Q: What does PBE+D3(BJ) give for tetragonal indium monobismuthide (InBi) (P4/nmm)?
A: The mean Fermi velocity is 6.566 10⁵ m/s, the shear modulus (Hill average) is 22.10 GPa, the Young's modulus (Hill average) is 56.12 GPa, the elastic constant C11 is 68.66 GPa, the elastic constant C12 is 36.85 GPa and the elastic constant C13 is 29.12 GPa.

Task: estimate the r2SCAN meta-GGA result for cubic LiIn (Pm-3m).
Answer: mean Fermi velocity 12.86 10⁵ m/s and energy relative to the Fd-3m structure 18.42 meV/atom

Q: What does DFT (PBE) give for cubic elemental antimony (Sb) (Pm-3m) (at 2 GPa)?
A: The mean Fermi velocity is 16.09 10⁵ m/s.

Q: What does LAK give for tetragonal GaAl2 (I4/mmm)?
A: The mean Fermi velocity is 14.05 10⁵ m/s.

Task: estimate the DFT-LDA result for L12 LaPd3.
Answer: mean Fermi velocity 7.138 10⁵ m/s

Task: estimate the PBE+D3(BJ) result for HgInO2 (P4mm) (on the lattice of AuInO2) (remark: doubtful).
Answer: mean Fermi velocity 4.757 10⁵ m/s

Task: estimate the vdW-DF-cx result for hexagonal In2NP (P-6m2).
Answer: mean Fermi velocity 2.328 10⁵ m/s

Task: estimate the r2SCAN meta-GGA result for tetragonal Ni2NH (P-4m2).
Answer: mean Fermi velocity 1.761 10⁵ m/s

Task: estimate the DFT (PBE) result for monoclinic ordered In0.5Al0.5Sb (Cm) (remark: doubtful).
Answer: mean Fermi velocity 8.370 10⁵ m/s

Q: What does DFT (PBE) give for rhombohedral Sn2CGe (R3m) (under biaxial strain of +2.25% in the (0001) plane, other dimensions fixed) (remark: doubtful)?
A: The mean Fermi velocity is 4.293 10⁵ m/s.

Task: estimate the r2SCAN meta-GGA result for orthorhombic TiCoIrAl (Pmmm) (+2% (010) biaxial strain).
Answer: mean Fermi velocity 4.743 10⁵ m/s

Q: What does DFT (PBEsol) give for tetragonal TiNbN2 (P4/mmm) (remark: doubtful)?
A: The mean Fermi velocity is 7.686 10⁵ m/s.

Q: What does PW91 give for hexagonal SbBN2 (P-6m2) (at the lattice parameters of AlBN2) (remark: doubtful)?
A: The mean Fermi velocity is 4.374 10⁵ m/s.

Q: What does optB88-vdW give for trigonal SnBiF (P3m1) (remark: doubtful)?
A: The mean Fermi velocity is 5.625 10⁵ m/s.

Task: estimate the WC result for hexagonal zirconium(III) nitride (ZrN) (P63/mmc) (-1% (11-20) biaxial strain) (remark: doubtful).
Answer: mean Fermi velocity 4.672 10⁵ m/s

Q: What does DFT (PBE) give for rhombohedral ordered EuSe0.5Te0.5 (R-3m) (+1.6% (0001) biaxial strain)?
A: The mean Fermi velocity is 1.372 10⁵ m/s, the largest spin moment on one atom is 6.613 μB, the energy relative to the unstrained cell is 2.800 meV/atom and the mean in-plane stress, positive in tension is 1.037 GPa.